Simulation summary

MgZrCo4 (F-43m); r²SCAN (remark: doubtful); single-crystal elastic constant C11 114.6 GPa; single-crystal elastic constant C12 152.6 GPa; single-crystal elastic constant C44 20.69 GPa; orbital magnetic moment μL of the most magnetic species 0.084 μ_B
MoWFe2Pt4 (P4/mmm), 1 + 1 superlattice; GGA-PBEsol; single-crystal elastic constant C11 540.1 GPa; single-crystal elastic constant C12 83.25 GPa; single-crystal elastic constant C13 180.5 GPa; single-crystal elastic constant C33 408.6 GPa; single-crystal elastic constant C44 156.7 GPa; Poisson's ratio from the Hill-averaged bulk and shear moduli 0.272